First-principles data

Compound	Symmetry	Case	Functional	Remark	Result
SiH$_{3}$N(CH$_{3}$)$_{2}$(ads) → SiH$_{2}$N(CH$_{3}$)$_{2}$(ads) + H(ads) on C54 TiSi$_{2}$(111) (Si termination, CH$_{3}$CH(CH$_{3}$)O precoverage 4.4 nm⁻²)	-	1.36 nm² of surface per periodic cell	harmonic transition-state theory on RPBE//rev-vdW-DF2	the layer has a lower arrangement that the search missed; the surface itself rearranges; counts from the reactant's rearranged layer; the top may be too high, as its layer is in a higher form than the reactant's; the search may have missed a lower arrangement of the layer; may be too fast, as any rise to the separated fragments isn't counted	common logarithm of the reaction probability per surface collision from the gas phase at 300 °C, layer blocking not included -32.9
α-quartz SiO$_{2}$	P3$_{2}$21, no. 154	fluorine replacing oxygen adjacent to magnesium replacing silicon (FO–MgSi), μ$_{tot}$(q = +1) = 0 μB, μ$_{tot}$(q = 0) = 1 μB	DD-r2SCAN	it has rearranged away from the named sites; a lower electronic state was found; such values missed their lab check	relaxation energy in charge state +1, from the equilibrium geometry of charge state 0 3.78 eV; relaxation energy in charge state 0, from the equilibrium geometry of charge state +1 6.35 eV